Computed values

Q: What does r²SCAN-D4/SMD//B3LYP-D4 give for the aqueous cleavage of the Si-O bond of SiF3-OSi(OH)3 (a cluster model of SiO2) by F⁻ (6 further explicit waters, etchant at 1 mol/L, associative path) (remark: this method missed its lab check)?
A: The complexation free energy at 25 °C (reactant complex minus separated reactants) is -10.4 kJ/mol, the G_rel of the 1st TS (forming Si–F bond, 25 °C, zero at separated reactants) is -8.0 kJ/mol, the ΔG(INT1, adduct) at 25 °C relative to separated reactants is -49.9 kJ/mol, the Gibbs energy at 25 °C of the second transition state, where the silicon–oxygen bond forms, referenced to infinitely separated reactants is -29.1 kJ/mol, the relative free energy at 25 °C of the adduct formed as the second intermediate, with the sum of the isolated reactants set to zero is -52.3 kJ/mol and the ΔG(separated reactants → adduct IM3) at 25 °C is -35.0 kJ/mol.

Task: estimate the ωB97M-V/C-PCM//B3LYP-D4 result for the etch reaction in which HF in water breaks the Zn-O bond of Zn(OH)(H₂O)₂-OGa(OH)₂(H₂O) (a cluster mimicking IGZO, ITO or another oxide of In, Ga, Zn or Sn) (3 further explicit waters, etchant at 1 mol/L, a path on which the metal first binds the new group) (remark: this method missed its lab check; includes the metal's uptake of water; the metal may hold too few waters; forms with a further bridge, which can be much lower, were left out).
Answer: complexation free energy at 25 °C (reactant complex minus separated reactants) -52.1 kJ/mol, G_rel of the 1st TS (forming Zn–F bond, 25 °C, zero at separated reactants) -26.9 kJ/mol, Gibbs free energy of the intermediate (bond intact, new non-water ligand on the metal) relative to the separated reactants at 25 °C -47.9 kJ/mol and Gibbs free energy of the product complex relative to the separated reactants at 25 °C -40.6 kJ/mol

Task: estimate the LC-ωPBE-D3(BJ)/SMD//B3LYP-D4 result for F⁻-induced rupture of the Si–Si bond in the model SiGe cluster Si(OH)₃-Si(SiH₃)₂GeH₃ in water (3 further explicit waters, etchant at 1 mol/L, associative path) (remark: this method missed its lab check).
Answer: complexation free energy at 25 °C (reactant complex minus separated reactants) 17.1 kJ/mol, G_rel of the 1st TS (forming Si–F bond, 25 °C, zero at separated reactants) 46.0 kJ/mol, ΔG(INT1, adduct) at 25 °C relative to separated reactants 30.8 kJ/mol, Gibbs free energy ΔG at 25 °C of the second transition state, in which the Si–Si bond breaks, referenced to infinitely separated reactants 52.2 kJ/mol, Gibbs free energy change at 25 °C from the separated reactants to the second intermediate, with the bond broken and a new group bonded to the central atom 19.2 kJ/mol and free energy of the third activated complex (H transfer) relative to the sum of the individual reactant free energies at 25 °C 29.8 kJ/mol

Q: What does PBE0-D3(BJ)/SMD//B3LYP-D4 give for the cleavage of the Si–N bond in the cluster model Si(SiH₃)₂(NH₂)–NHSiH₃ of silicon-rich nitride by HF in water (3 further explicit waters, etchant at 1 mol/L, associative path) (remark: this method missed its lab check)?
A: The complexation free energy at 25 °C (reactant complex minus separated reactants) is 2.8 kJ/mol, the G_rel of the 1st TS (forming Si–F bond, 25 °C, zero at separated reactants) is 21.8 kJ/mol, the ΔG(INT1, adduct) at 25 °C relative to separated reactants is -25.9 kJ/mol, the Gibbs energy ΔG at 25 °C of transition state 2 (2 hydrogen transfers) referenced to infinitely separated reactants is 35.9 kJ/mol, the relative free energy at 25 °C of the adduct formed as the second intermediate, with the sum of the isolated reactants set to zero is 3.3 kJ/mol and the Gibbs free energy of the product complex relative to the separated reactants at 25 °C is -51.0 kJ/mol.